| Crystal | Space group | Method | a* minus b* in the CIE L*a*b* colour space |
|---|---|---|---|
| Hf5Si3N | P63/mcm | DFT (r2SCAN) | 0.3 |
| Hf2Zr2N3 | C2/m | DFT (r2SCAN) | -7.6 |
| Zr4HfScGe4 | P4/m | DFT (r2SCAN) | -3.2 |
| GaBaK | P-3m1 | DFT (r2SCAN) | -6.3 |
| Mg4La3Si4 | Immm | DFT (r2SCAN) | 2.9 |
| Al2Ir3Ti | P4/mmm | DFT (r2SCAN) | -0.2 |
| W3B | Cmcm | DFT (r2SCAN) | -1.9 |
| Ni | Fm-3m | DFT (r2SCAN) | -0.5 |
| CuGePSe | R3m | DFT (r2SCAN) | 0.5 |
| Nb3HfC4 | Pm-3m | DFT (r2SCAN) | 3.6 |
| Al3CuNb2 | R-3m | DFT (r2SCAN) | 3.8 |
| La2Ni3ZnSi4 | P-4m2 | DFT (r2SCAN) | 1.4 |